DFT results

1. SiCl3CH3* dissociation to CH3* + SiCl3* on Si-terminated TiSi2 (C54) (111): RPBE//rev-vdW-DF2 (remark: not checked against measurements) reaction energy at infinite separation of the adsorbed species 0.31 eV